α-quartz SiO₂, complex formed by F in an interstitial position and As on the Si site, charge -1, spin 1/2, about C1 symmetry, nucleus: O with 1 Si at 1.59 Å and 1 As at 1.85 Å, 1.85 Å from the atom with the most spin; PBEsol on HSE06 geometries (remark: this charge is never the stable one; the sign means little, as η is near 1); ¹⁷O quadrupolar coupling constant CQ -5.12 MHz